Calculations on Ce-doped tetragonal ZrO<sub>2</sub> (P42/nmc) with 6.25% of the cation sites substituted (polar-phase (111) in-plane lattice, ε<sub>∥</sub> = -1%, this phase in its lowest-energy epitaxial orientation, single quasirandom Zr<sub>30</sub>Ce<sub>2</sub>O<sub>64</sub> supercell) with LDA (remark: the same calculation in r2SCAN+rVV10 missed its lab check) yield a mean static dielectric constant at fixed strain of 38.8, a static ε<sub>zz</sub> at fixed strain, z along the film normal and the fourfold axis at about 55° to z of 43.4, a minimum principal static dielectric constant (clamped, constant strain) of 21.9, an ε<sub>2</sub>^S (static, ε<sub>1</sub>^S ≤ ε<sub>2</sub>^S ≤ ε<sub>3</sub>^S, principal values) of 40.5 and a largest principal static dielectric constant at fixed strain of 54.1. With DLPNO-CCSD(T)/CBS//B3LYP-D4 plus ωB97M-V/SMD solvation with no outer waters and a literature proton hydration energy, we obtain for C<sub>3</sub>H<sub>6</sub>NO<sub>3</sub>⁻ = C<sub>3</sub>H<sub>5</sub>NO<sub>3</sub>²⁻ + H⁺ in water (ligand, in any protonation state: L-serinate) (remark: the same calculation in ωB97M-V/SMD missed its lab check; the method's mean absolute error on like measurements is 3.2 log units) an acid dissociation constant (pKa) at 25 °C of 26.2. With r2SCAN+rVV10//rev-vdW-DF2, we obtain for adsorbed AlH<sub>2</sub>F on Al/Rh-terminated RhAl(110) (remark: the same calculation in rev-vdW-DF2 missed its lab check on binding energies) a harmonic-oscillator adsorption free energy at 10 Pa, 200 °C of -2.42 eV, a harmonic-oscillator adsorption free energy at 10 Pa, 300 °C of -2.19 eV and a harmonic-oscillator adsorption free energy at 10 Pa, 400 °C of -1.96 eV. With rev-vdW-DF2, we obtain for the CH<sub>2</sub>CHCH<sub>2</sub> + O → CH<sub>2</sub>CHCH + OH reaction with all species adsorbed on Ru(0001) (remark: not checked against measurements) an energy change of the surface reaction, each species adsorbed on its own of 0.41 eV.